Computed values

Calculations on NTi (Fm-3m, no. 225) (biaxial tension, εxx = εyy, σzz = 0, z ⊥ (100)) with r2SCAN (remark: past the first instability in r2SCAN) yield a separation of the titanium–nitrogen neighbours most extended by the load when biaxially strained by 6% of 2.243 Å, a separation of the titanium–nitrogen neighbours most extended by the load when biaxially strained by 8% of 2.285 Å, a separation of the titanium–nitrogen neighbours most extended by the load when biaxially strained by 10% of 2.327 Å, a separation of the titanium–nitrogen neighbours most extended by the load when biaxially strained by 12% of 2.370 Å, a separation of the titanium–nitrogen neighbours most extended by the load when biaxially strained by 14% of 2.412 Å and a separation of the titanium–nitrogen neighbours most extended by the load when biaxially strained by 16% of 2.454 Å.